DFT-r2SCAN run on Ir3Te4Se4 (P-1), bromine substitutional on selenium (3-fold site), 1 in every 12 substituted finished: mean density of states in a window of roughly ±0.4 eV centred on EF = 0.341 states/eV per atom
DFT (LDA) run on dhcp Ag (0001), 16.4 Å thick finished: mean density of states in a window of roughly ±0.2 eV centred on EF = 0.291 states/eV per atom